Calculated properties

DFT-r2SCAN run on Ti2NbN3 in P-3m1 finished: electronic DOS in a window of about ±0.2 eV centered on the Fermi energy = 0.438 states/eV per atom
WC run on Li6CuAl in P-6m2 finished: electronic DOS in a window of about ±0.2 eV centered on the Fermi energy = 0.385 states/eV per atom